DFT results

Compound & Symmetry & Case & Method & Remark & O vacancy migration barrier along the lowest-energy path (HSE06) [eV] \\
\hline
ordered La2FeGa0.5Al0.5O6 & R32 & ion: O, by: vacancy, directions: 1 & HSE06 (on a learned potential's structures, which DFT didn't relax again where its forces were small, with any size correction from that potential's own relaxations, and in HSE06's lattice) & here with no correction for the supercell's size & 0.49 \\